substitutional F on the O site in amorphous In-Ga-O (In:Ga = 1:5), at an O site originally bonded to Ga at 1.89 Å, Ga at 1.93 Å, Ga at 2.06 Å, Ga at 2.28 Å by DD-PBE0 (remark: a learned potential made the glass; not checked against measurements; one site in one model; one of its charges may have a lower form; includes a lasting rearrangement of the glass) => transition level below conduction band (+1/-1) -0.46 eV
an O vacancy in amorphous In-Ga-Zn oxide (In:Ga:Zn = 10:1:1), mean over sites by DD-PBE0 (remark: a learned potential made the glass; not checked against measurements; leaves out sites that trap nothing, so probably too deep for the whole film; some of its traps are shallow in r2SCAN, and may ionise in a larger cell) => transition level below conduction band (+2/0) -0.31 eV
H interstitial in amorphous In-Sn-Zn-O (In:Sn:Zn = 1:1:1), 150-atom sample no. 6 by HSE06 (remark: a learned potential made the glass; not checked against measurements; the RPA puts such levels lower in energy) => transition level below conduction band (+1/-1, between each charge's most stable site, counting only the hydride at -1) -1.37 eV, transition level below conduction band (+1/-1, between each charge's most stable site) -0.86 eV
single-layer h-BN (no substrate) with Cd_B next to V_N by r2SCAN+rVV10+SOC (remark: the electrons may not be bound; the conduction band edge is a weakly bound state; such values missed their lab check) => transition level below conduction band (-1/-2) -0.80 eV
O vacancy in amorphous In-Ga-Sn-Zn oxide (In:Ga:Sn:Zn = 2:1:1:2), mean over sites by HSE06 (relaxed in HSE06) (remark: a learned potential made the glass; not checked against measurements; the RPA puts such levels lower in energy; some of its traps are shallow in r2SCAN, and may ionise in a larger cell) => transition level below conduction band (+2/0) -0.33 eV, transition level below conduction band (+2/0, after any downhill hop at each charge) -0.52 eV, transition level below conduction band (+2/0, with both charges kept at one site) -0.16 eV
interstitial O in amorphous In-Ga-Zn oxide (In:Ga:Zn = 2:1:2), at a site where it rests at charge 0 as a peroxide ion, with O bonded to Ga at 2.12 Å, In at 2.23 Å, and O bonded to Ga at 1.94 Å, Zn at 1.97 Å by HSE06 (remark: a learned potential made the glass; not checked against measurements, and a related check on crystals missed; the RPA puts such levels lower in energy; one site in one model) => transition level below conduction band (0/-2) 0.96 eV
N on O's site in amorphous InGaZnO4, at an O site originally bonded to Ga at 1.92 Å, Zn at 2.00 Å, Ga at 2.11 Å, In at 2.25 Å by r2SCAN (remark: a learned potential made the glass; not checked against measurements, and a related check on crystals missed; a single hole may be bound too weakly; one site in one model; includes a lasting rearrangement of the glass) => transition level below conduction band (0/-1) 0.90 eV, transition level above valence band (0/-1) 0.40 eV
O interstitial in amorphous In-Ga-Zn-O (In:Ga:Zn = 2:1:3), at a site where it rests at charge 0 as a peroxide ion, with O bonded to Zn at 2.01 Å, Ga at 2.13 Å, Zn at 2.39 Å, and O bonded to Zn at 1.98 Å, Zn at 2.09 Å, In at 2.50 Å by DD-PBE0 (remark: a learned potential made the glass; not checked against measurements, and a related check on crystals missed; one site in one model; includes a lasting rearrangement of the glass) => transition level below conduction band (0/-2) 0.74 eV, transition level above valence band (0/-2) 2.15 eV
interstitial O in amorphous Ga-Zn oxide (Ga:Zn = 1:5), at a site where it rests at charge 0 as a peroxide ion, with O bonded to Zn at 2.02 Å, Zn at 2.03 Å, Zn at 2.10 Å, and O bonded to Zn at 1.96 Å, Zn at 2.16 Å by HSE06 (relaxed in HSE06) (remark: a learned potential made the glass; not checked against measurements, and a related check on crystals missed; one site in one model; a lower form exists; includes a lasting rearrangement of the glass) => transition level below conduction band (-1/-2) 1.29 eV, transition level above valence band (0/-2) 1.45 eV, transition level above valence band (-1/-2) 1.22 eV
2H-molybdenum disulphide, Au_Mo defect by HSE06 (remark: spin-orbit coupling matters here, and is left out; less sure for a partly filled d or f shell) => transition level below conduction band (0/-1) 0.65 eV
O interstitial in amorphous In-Ga-Zn-O (In:Ga:Zn = 3:1:1), at a site where it rests at charge 0 as a peroxide ion, with O bonded to Zn at 1.97 Å, Ga at 2.04 Å, and O bonded to In at 2.09 Å, In at 2.19 Å by DD-PBE0 (remark: a learned potential made the glass; not checked against measurements, and a related check on crystals missed; one site in one model; includes a lasting rearrangement of the glass) => transition level below conduction band (0/-2) 0.80 eV
interstitial O2 in amorphous InGaZnO_x (In:Ga:Zn = 3:1:2), mean over sites beside voids by HSE06 (relaxed in HSE06) (remark: a learned potential made the glass; not checked against measurements, and a related check on crystals missed) => transition level below conduction band (0/-1) 0.49 eV
hydrogen interstitial defect in a-In-Hf-O, In/Hf = 5/1, 155-atom sample no. 3 by HISS (remark: a learned potential made the glass; not checked against measurements) => transition level below conduction band (+1/-1, between each charge's most stable site, counting only the hydride at -1) -0.46 eV, transition level below conduction band (+1/-1, between each charge's most stable site) -0.37 eV
interstitial H in amorphous In-Nb oxide (In:Nb = 5:1), mean over sites by HSE06 (remark: a learned potential made the glass; not checked against measurements; the RPA puts such levels lower in energy; single trapped electrons weren't searched, and may be lower in hybrids) => transition level below conduction band (+1/-1, counting only the hydride at -1) -0.80 eV
hexagonal lanthana, vanadium on the lanthanum site by HSE06 (remark: less sure for a partly filled d or f shell; r2SCAN misplaces the host's 4f levels; a charge may not be stable; the host's gap may be too narrow; this method missed its lab check) => transition level below conduction band (-2/-3) 0.20 eV
sinoite (disilicon dinitride oxide), Hf_Si defect by DD-RSH-CAM (remark: spin-orbit coupling matters here, and is left out; less sure for a partly filled d or f shell; a charge may not be stable; the carriers may be the host's own; the host's gap may be too wide) => transition level below conduction band (-2/-3) 0.25 eV
N on O's site in amorphous In-Zn oxide (In:Zn = 5:1), at an O site originally bonded to In at 2.05 Å, In at 2.09 Å, In at 2.09 Å by r2SCAN (remark: a learned potential made the glass; not checked against measurements, and a related check on crystals missed; a single hole may be bound too weakly; one site in one model; may include the glass's own relaxation; in a larger cell the conduction band may take its electrons; includes a lasting rearrangement of the glass) => transition level below conduction band (+1/0) -0.27 eV, transition level above valence band (+1/0) 1.00 eV
oxygen vacancy in amorphous In–Ga–Zn–O (In:Ga:Zn = 2:3:1), 174-atom sample no. 4 by HSE06 (remark: a learned potential made the glass; not checked against measurements; the RPA puts such levels lower in energy) => transition level below conduction band (+2/0, between each charge's most stable site) -0.11 eV
hydrogen interstitial defect in a-In-W-O, In/W = 14/1, mean over samples by DD-PBE0 (remark: a learned potential made the glass; not checked against measurements; single trapped electrons weren't searched, and may be lower in hybrids; some of its traps are shallow in r2SCAN, and may ionise in a larger cell) => transition level below conduction band (+1/-1, between each charge's most stable site) -0.58 eV
tetragonal tin monoxide, Nb_Sn defect by HSE06 (remark: an unsure finite-size correction; less sure for a partly filled d or f shell; a charge may not be stable; this method missed its lab check) => transition level below conduction band (+2/+1) 0.11 eV
an O vacancy in amorphous In-Ga-Zn oxide (In:Ga:Zn = 1:1:2), mean over 3 sites with 1 In + 2 Zn around the O site by HSE06 (remark: a learned potential made the glass; not checked against measurements; the RPA puts such levels lower in energy; some of its traps are shallow in r2SCAN, and may ionise in a larger cell) => transition level below conduction band (+2/0) -0.10 eV, transition level below conduction band (+2/0, after any downhill hop at each charge) -0.02 eV
hydrogen interstitial defect in a-In-Ge-O, In/Ge = 5/1, mean over samples by HSE06 (relaxed in HSE06) (remark: a learned potential made the glass; not checked against measurements; the RPA puts such levels lower in energy) => transition level below conduction band (+1/-1, between each charge's most stable site, counting only the hydride at -1) -1.19 eV
chlorine substituting for oxygen in amorphous indium gallium zinc oxide (In:Ga:Zn = 1:4:1), mean over sites by DD-PBE0 (remark: a learned potential made the glass; not checked against measurements; some of its traps are shallow in r2SCAN, and may ionise in a larger cell) => transition level below conduction band (+1/-1) -0.04 eV
O interstitial in amorphous In-Ga-Zn-O (In:Ga:Zn = 2:1:1), at a site where it rests at charge 0 as a peroxide ion, with O bonded to In at 2.25 Å, In at 2.34 Å, and O bonded to In at 2.23 Å, In at 2.29 Å, In at 2.30 Å by HSE06 (remark: a learned potential made the glass; not checked against measurements, and a related check on crystals missed; a single hole may be bound too weakly; one site in one model; includes a lasting rearrangement of the glass) => transition level below conduction band (-1/-2) 1.31 eV, transition level above valence band (-1/-2) 0.81 eV
oxygen interstitial defect in a-Ga-Zn-O, Ga/Zn = 1/2, at a site where it rests at charge 0 as a peroxide ion, with O bonded to Zn at 1.97 Å, Ga at 2.21 Å, Zn at 2.24 Å, and O bonded to Zn at 1.93 Å, Zn at 2.00 Å by HSE06 (remark: a learned potential made the glass; not checked against measurements, and a related check on crystals missed; a single hole may be bound too weakly; one site in one model; includes a lasting rearrangement of the glass; a lower form of another sort isn't counted) => transition level below conduction band (-1/-2) 2.34 eV, transition level above valence band (-1/-2) 0.42 eV
2H-tungsten disulfide (space group P63/mmc), Rh_W defect by HSE06 (remark: less sure for a partly filled d or f shell; a charge may not be stable; a lower state may be missing) => transition level below conduction band (-1/-2) 0.06 eV
substitutional N on the O site in amorphous Ga-Zn-O (Ga:Zn = 5:1), mean over sites by HSE06 (relaxed in HSE06) (remark: a learned potential made the glass; not checked against measurements, and a related check on crystals missed; the RPA puts such levels lower in energy) => transition level below conduction band (+1/-1) 1.58 eV
interstitial H in amorphous In2O3 (in cells of 150 atoms), 150-atom sample no. 2 by r2SCAN (remark: a learned potential made the glass; not checked against measurements; the RPA puts such levels lower in energy) => transition level below conduction band (+1/-1, between each charge's most stable site, counting only the hydride at -1) -1.60 eV
substitutional N on the O site in amorphous Ga-Zn-O (Ga:Zn = 1:1), at an O site originally bonded to Ga at 1.85 Å, Ga at 1.86 Å, Ga at 1.87 Å by DD-PBE0 (remark: a learned potential made the glass; not checked against measurements, and a related check on crystals missed; a single hole may be bound too weakly; one site in one model) => transition level below conduction band (+1/0) 2.07 eV, transition level below conduction band (0/-1) 1.76 eV, transition level above valence band (+1/0) 2.34 eV, transition level above valence band (0/-1) 2.65 eV
interstitial H in amorphous Sn-Zn oxide (Sn:Zn = 1:1), 155-atom sample no. 3 by r2SCAN (remark: a learned potential made the glass; not checked against measurements; the RPA puts such levels lower in energy) => transition level below conduction band (+1/-1, between each charge's most stable site, counting only the hydride at -1) -1.18 eV, transition level below conduction band (+1/-1, between each charge's most stable site) -0.54 eV
HZO (space group Cmmm), Ti_i defect by DD-RSH-CAM (remark: a lower state may be missing; less sure for a partly filled d or f shell; the carriers may be the host's own; a charge may not be stable; this method missed its lab check) => transition level below conduction band (-1/-2) 0.54 eV
fluorine substituting for oxygen in amorphous indium gallium zinc oxide (In:Ga:Zn = 5:1:3), at an O site originally bonded to Ga at 1.92 Å, Zn at 2.14 Å, In at 2.26 Å, In at 2.28 Å by HSE06 (remark: a learned potential made the glass; not checked against measurements; one site in one model; one of its charges may have a lower form) => transition level below conduction band (+1/-1) -0.92 eV